wurtzite beryllium oxide in P6$_{3}$mc, hexagonal, nearest-neighbor V$_\text{Be}$–V$_\text{Be}$ pair
functional: PBE0
remark: v_Be–v_Be(+2) can rearrange into a lower defect; v_Be–v_Be(+1) can rearrange into a lower defect; the host may rearrange around v_Be–v_Be(+1); v_Be–v_Be can rearrange into a lower defect
(2+/+) level relative to the valence band maximum: 0.56 eV

ULi$_{2}$Cl$_{6}$ in P-31c, trigonal
functional: r2SCAN+rVV10
monolayer electron affinity: 5.20 eV
net moment μ$_{net}$ of the free-standing layer: 2 μB per formula unit
overall nucleus-to-nucleus thickness of the 2D sheet: 2.85 angstrom
layer strain upon isolation from the bulk: 0.0 %
interlayer distance in the bulk crystal: 5.88 angstrom
closest interlayer contact distance: 3.72 angstrom